First-principles data

AgInMo2O8 (P-3m1)
functional: r2SCAN
electron mass (in the ab plane): 2.2 m_e
electron mass (along c): 11 m_e

Sr2CaLaSe4 (P2/m)
functional: r²SCAN+rVV10
states at the Fermi level: 0.26 per eV per atom